DFT results

## ordered Cs$_{0.5}$K$_{0.5}$Te$_{0.5}$Se$_{0.5}$ (P3m1), +1.2% uniaxial strain along [11-20]
mTASK results
harmonic mean of the directional hole effective masses: 2.865 m0

## elpasolite Cs$_{2}$NaYbCl$_{6}$, +1.2% biaxial strain in the (001) plane
rSCAN results
remark: doubtful
harmonic mean of the directional hole effective masses: 1.937 m0

## LuInCl$_{2}$Br$_{4}$ (C2)
r2SCAN+D3(BJ) results
harmonic mean of the directional hole effective masses: 1.427 m0

## MgHgZnTe$_{3}$ (Imm2), +5.4% shear strain between [010] and [001]
vdW-DF-C09 results
harmonic mean of the directional hole effective masses: 0.203 m0

## C$_{2}$Br$_{6}$Se (P2$_{1}$/m), at 3 GPa
rev-vdW-DF2 results
harmonic mean of the directional hole effective masses: 0.531 m0

## CaZrSeO$_{6}$ (P312), +1.6% biaxial strain in the (11-20) plane, other dimensions held
PBEsol results
remark: doubtful
harmonic mean of the directional hole effective masses: 5.565 m0

## fcc Ar (Fm$\bar{3}$m), at 4 GPa
r2SCAN+D3(BJ) results
remark: doubtful
harmonic mean of the directional hole effective masses: 1.578 m0

## CAl$_{4}$Cl$_{6}$O (R3m)
HSE06+D3 results
remark: doubtful
harmonic mean of the directional hole effective masses: 1.310 m0

## C$_{10}$H$_{8}$Br$_{2}$I$_{2}$N$_{2}$Pd (P$\bar{1}$)
rVV10 results
remark: doubtful
harmonic mean of the directional hole effective masses: 4.949 m0

## γ-GaSe, +1% uniaxial strain along [11-20]
HLE17 results
harmonic mean of the directional hole effective masses: 0.453 m0
observed: GaSe (phase not stated): hole mass 0.5 m_e (density-of-states, approximate value, p-type, Hall constant)

## Rb$_{3}$TaS$_{4}$ (I$\bar{4}$3m)
r²SCAN results
harmonic mean of the directional hole effective masses: 1.631 m0

## C10H10Cl2CdN6O2 (P-1), +2.4% biaxial strain in the (001) plane, other dimensions held
r2SCAN+D3(BJ) results
remark: doubtful
harmonic mean of the directional hole effective masses: 2.515 m0

## pyrite-type SiN$_{2}$, +2.4% biaxial strain in the (001) plane, other dimensions held
r²SCAN results
remark: doubtful
harmonic mean of the directional hole effective masses: 0.712 m0

## ordered Mg$_{0.5}$Zn$_{0.5}$Na$_{2}$SiSe$_{4}$ (Amm2)
PBEsol results
remark: doubtful
harmonic mean of the directional hole effective masses: 1.007 m0

## Sc$_{4}$In$_{3}$N$_{7}$ (I4/mmm), at 12 GPa
PBEsol results
remark: doubtful: the gap is so narrow that the bands may be inverted
harmonic mean of the directional hole effective masses: 0.472 m0

## Ca$_{2}$CdO$_{2}$I$_{2}$ (C2/m)
HLE17 results
harmonic mean of the directional hole effective masses: 0.836 m0
median ħω of optical transitions: 7.238 eV

## MoCl6 (P-31m)
rev-vdW-DF2 results
remark: doubtful
harmonic mean of the directional hole effective masses: 1.772 m0

## NaAgC2 (P42/mmc)
LDA results
harmonic mean of the directional hole effective masses: 1.179 m0

## C$_{2}$H$_{10}$N$_{2}$OS$_{3}$W (P2$_{1}$/c)
r2SCAN+D3(BJ) results
remark: doubtful
harmonic mean of the directional hole effective masses: 3.104 m0

## YSeCl (Pmmn)
r²SCAN results
remark: doubtful
harmonic mean of the directional hole effective masses: 0.726 m0

## Au$_{2}$AlBSe$_{4}$ (I$\bar{4}$)
r2SCAN+D3(BJ) results
remark: doubtful
harmonic mean of the directional hole effective masses: 0.709 m0

## HgB$_{2}$GeO$_{6}$ (R$\bar{3}$), -2.25% biaxial strain in the (11-20) plane, other dimensions held
PBEsol results
remark: doubtful
harmonic mean of the directional hole effective masses: 1.723 m0

## NaHCl$_{2}$ (Pnnm), +1.5% uniaxial strain along [010]
LDA results
harmonic mean of the directional hole effective masses: 1.369 m0

## YIrH$_{6}$ (R$\bar{3}$m)
PBEsol results
harmonic mean of the directional hole effective masses: 0.267 m0

## K$_{2}$CdSnBr$_{6}$ (R3)
r2SCAN+D3(BJ) results
harmonic mean of the directional hole effective masses: 0.832 m0

## C2N2S (Pbca), +3% biaxial strain in the (100) plane, other dimensions held
r2SCAN+D3(BJ) results
harmonic mean of the directional hole effective masses: 5.075 m0
ΔE vs. the undeformed cell: 2.192 meV atom⁻¹
average in-plane stress (tensile positive): 0.623 GPa

## Li$_{3}$CuCl$_{6}$ (R3)
PBEsol results
remark: doubtful
harmonic mean of the directional hole effective masses: 2.094 m0

## Ac$_{2}$O$_{3}$ (P$\bar{3}$m1)
PBEsol results
remark: doubtful
harmonic mean of the directional hole effective masses: 1.328 m0

## Ba$_{2}$TlNbO$_{6}$ (R$\bar{3}$)
TASK results
remark: doubtful
harmonic mean of the directional hole effective masses: 0.699 m0

## SnPbMg$_{2}$Se$_{2}$Te$_{2}$ (P3m1), -3% biaxial strain in the (0001) plane
SCAN results
harmonic mean of the directional hole effective masses: 0.476 m0
median ħω of optical transitions: 3.981 eV
ΔE vs. the undeformed cell: 13.76 meV atom⁻¹
average in-plane stress (tensile positive): -2.372 GPa

## CaGeS$_{2}$O$_{8}$ (R$\bar{3}$m)
r²SCAN results
harmonic mean of the directional hole effective masses: 1.375 m0

## Cu$_{2}$HgTiS$_{4}$ (I$\bar{4}$2m), +1.5% uniaxial strain along [100]
r²SCAN results
remark: doubtful: two programs disagree under PBEsol
harmonic mean of the directional hole effective masses: 1.078 m0